Calculated properties

Calculations on Cl on O's site next to a vacancy of Zr in monoclinic ZrO2 (P21/c) (charge -1, at a 3-fold site of O, C1 symmetry) with RPBE at r²SCAN's lattice yield a bond length r(Cl–O) in the defect centre of 1.687 angstrom.